compound; space group; method; result
tetragonal CuZr4Ge; P4/mcc; r2SCAN; "unscreened plasma energy of free electrons 3.00 eV; least unscreened plasma energy over polarisations 2.55 eV; lowest plasmon 16.33 eV; plasmonic quality −ε1/ε2 at 633 nm 0.11; sunlight absorbed by an opaque piece 41 %; daylight through a 10 nm film 27 %"
orthorhombic NiCu2F5; Cmcm; r²SCAN+U; "log moment slope with log volume 0.04; hydrostatic bulk modulus 74.1 GPa"
orthorhombic CaTl2Br4; Pbam; r²SCAN+rVV10; formation energy -1.53 eV/atom
triclinic C14H13BN6ORuS; P-1; r²SCAN+rVV10; distance to the next valence band 0.20 eV
monoclinic Ga3Cr2Nb4C3; C2/c; r2SCAN; formation energy -0.42 eV/atom
monoclinic RbSbCl4; P21/c; r²SCAN+rVV10; "nearest neighbours (Sb–Cl) 2.40 Å; nearest neighbours (Rb–Cl) 3.25 Å"
NaCa2OsO6; P21/c; r2SCAN; site moments (Os) 0.42 μB
tetragonal AlZr2Hf; P4/mmm; r2SCAN; "colour CIELAB (L*) 80; colour CIELAB (a*) 2; colour CIELAB (b*) 10; colour CIELAB (C*) 10"
monoclinic ordered Na0.5Li0.5BeF3; C2/c; r2SCAN; r2SCAN gap without the coupling 8.51 eV
V2Ni3Pd; Pmm2; r2SCAN; "nearest neighbours (V–Ni) 2.44 Å; nearest neighbours (Ni–Ni) 2.49 Å; nearest neighbours (Pd–Pd) 2.61 Å"
triclinic CoZnGe2O6; P-1; r²SCAN+U shifted to the HSE06 gap; "onset of direct absorption at 1 per μm 4.04 eV; calculated onset above band gap 1.09 eV; onset of direct absorption at 10 per μm 4.93 eV; direct absorption at 589 nm 0.00 per μm; efficiency of an ideal solar cell 0.5 μm thick by direct absorption 0.6 %"
tetragonal CuPd4La2Si3; P-4m2; r2SCAN; calculated band gap 0.00 eV
orthorhombic LuK3B24; Amm2; r2SCAN; "plasma frequency 2.91 eV; rms Fermi velocity 6.11 ×10⁵ m/s; resistivity times mean free path 37.1 ×10⁻¹⁶ Ω m²; lowest plasma frequency 1.33 eV; highest plasma frequency 3.45 eV; resistivity times mean free path along best axis 27.1 ×10⁻¹⁶ Ω m²"
orthorhombic InCsO; Cmce; r²SCAN+rVV10; "interband ε2 (3 eV) 0.99; interband ε2 (5 eV) 4.5"
triclinic C7H10NO5P; P-1; r²SCAN+rVV10; "mean Bader charge (C) 0.28 e; mean Bader charge (H) 0.26 e; mean Bader charge (P) 3.66 e; mean Bader charge (O) -1.40 e; mean Bader charge (N) -1.19 e"
rhombohedral NaTiGeP3O12; R-3; r²SCAN with spin–orbit coupling; "valence spin splitting 0.00 meV; valence spin splitting coefficient α 0.00 eV Å; conduction spin splitting 0.00 meV; conduction spin splitting coefficient α 0.00 eV Å"